{"compound": "anatase-type ZrO2", "measured": "ZrO2 (phase not stated): electronic permittivity 4.8 (from refractive index squared)", "method": "r2SCAN", "electronic permittivity by r2SCAN": 4.12}
{"compound": "Cu5AuGa2Al4O12", "space_group": "P2/m", "method": "r2SCAN", "electronic permittivity by r2SCAN": 5.64}
{"compound": "BaPbHf2O6", "space_group": "R3", "method": "r2SCAN", "electronic permittivity by r2SCAN": 4.90}
{"compound": "Ac2MgHfTe6", "space_group": "P2_1/c", "method": "r2SCAN", "electronic permittivity by r2SCAN": 9.84}